NiMn3Se4 (Pmn21) | r2SCAN | total magnetic moment per atom: 0.38 μ_B/atom
MoKF4 (C2/m, monoclinic) | r2SCAN | total magnetic moment per atom: 0.00 μ_B/atom